Pca2₁ HfO2 with Y on 3.12% and P on 3.12% of the cation sites, fully relaxed, single Hf30YPO64 SQS; DFT-PBEsol (remark: not checked against measurements); orientationally averaged ε∞: 5.04
monoclinic HfO2 (space group P21/c), Sc on Hf's site next to Si on Hf's site, charge 0, spin 1/2, about C1 symmetry, nucleus: Hf with 7 O at 2.05 to 2.24 Å, 3.1 Å from the atom with the most spin; r²SCAN on HSE06 geometries (remark: a lower, rearranged state exists); atomic spin population (Voronoi partitioning): -0.004 electrons